Computed values

LAK on r2SCAN geometries gives an O atom (bonded to 1 Ga and 3 Zn; 3.29 Å from the defect) at interstitial H (charge +1; as a hydroxyl; nearest metals Zn at 2.5 Å, Zn at 2.5 Å, Zn at 2.5 Å, Zn at 2.8 Å and Zn at 2.8 Å) in a-Ga-Zn-O (cation ratio Ga:Zn = 1:2) (remark: such values missed their lab check; a learned potential made the glass; the sign means little, as η is near 1) a ¹⁷O quadrupole coupling constant (C_Q) of -3.34 MHz.
LAK on r2SCAN geometries predicts that an O atom (bonded to 1 Ga and 2 Zn at 1.81 to 2.04 Å) in a-Ga-Zn-O (cation ratio Ga:Zn = 2:1) (defect-free, quenched sample 7) (remark: such values missed their lab check; a learned potential made the glass; the sign means little, as η is near 1) has a ¹⁷O quadrupole coupling constant (C_Q) of 3.19 MHz.